DFT results

Q: What does GGA-PBEsol give for Al1 In1 N1 Sb1 [P3m1, No. 156]?
A: The DOS near EF (about ±0.2 eV) is 0.228 states/eV per atom.

Q: What does r²SCAN+rVV10 give for Hf1 N4 Nb2 Ti1 [P2/m, No. 10] (+1.5% biaxial strain in the (001) plane)?
A: The DOS near EF (about ±0.2 eV) is 0.397 states/eV per atom.

Q: What does GGA-PBEsol give for As4 B1 Ga3 [R3m, No. 160] (on the lattice of In3BAs4) (remark: doubtful)?
A: The DOS near EF (about ±0.2 eV) is 0.026 states/eV per atom.

Task: estimate the r²SCAN+rVV10 result for C3 Ge2 Si3 Sn2 [R3m, No. 160] (+2% biaxial strain in the (0001) plane) (remark: doubtful: the k-mesh, or the interpolation on it, may be too coarse).
Answer: DOS near EF (about ±0.2 eV) 0.073 states/eV per atom

Q: What does LAK give for tetragonal WSi2 (-3.6% biaxial strain in the (001) plane, other dimensions held)?
A: The DOS near EF (about ±0.2 eV) is 0.067 states/eV per atom, the elastic strain energy is 68.95 meV/atom and the mean in-plane stress σ∥ (positive = tensile) is -24.69 GPa.

Q: What does GGA-PBE give for Ca1 Cd1 H2 Sn1 [P3m1, No. 156] (on the lattice of SrCdSnH2)?
A: The DOS near EF (about ±0.2 eV) is 0.048 states/eV per atom.

Task: estimate the r2SCAN meta-GGA result for Ge1 Ni1 Pd1 Si1 [Pm, No. 6].
Answer: DOS near EF (about ±0.2 eV) 0.266 states/eV per atom

Q: What does GGA-PBE give for Ge2 Pd1 Pt5 Si1 [Amm2, No. 38]?
A: The DOS near EF (about ±0.2 eV) is 0.212 states/eV per atom.